The O-O pair (O_N–O_N) in h-boron nitride (at the measured lattice, charge -1, spin 1/2, about C1 symmetry, nucleus: B with 1 O at 1.40 Å and 2 N at 1.46 to 1.50 Å, 2.14 Å from the atom with the most spin) was studied in HSE06 (remark: in a test radical the isotropic part was over 25% off the all-electron value), where its A(¹¹B) principal value (smallest in magnitude) equals -0.99 MHz, its intermediate-magnitude principal value of the ¹¹B hyperfine tensor equals -2.92 MHz, its principal ¹¹B hyperfine coupling constant with the largest absolute value equals 18.6 MHz and its core contribution to A_iso(¹¹B) equals -9.63 MHz.